Simulation summary

At the rev-vdW-DF2 level, Ta(NH)Cl₂* decomposition to TaCl₂* and NH* over the N-terminated (10-11) facet of epsilon-TaN (remark: this method puts whole depositions too far uphill) shows a reaction energy (each species adsorbed separately) of 0.43 eV.

According to r2SCAN+rVV10, the reaction O-H* + Ru(dmpd)2 → O-Ru(dmpd)* + Hdmpd (Ru(dmpd)2 = bis(2,4-dimethylpentadienyl)ruthenium) on amorphous HfO₂ surface with an OH density of 6.7 nm⁻² (simulation cell cross-section 1.19 nm²) (remark: not checked against measurements; one patch of a glass that a learned potential made) has a reaction energy (from the separated reactants to the adsorbed products) of -0.50 eV, a reaction energy (from the separated reactants to the separated products) of 0.27 eV and a desorption energy of the gaseous product of 0.76 eV.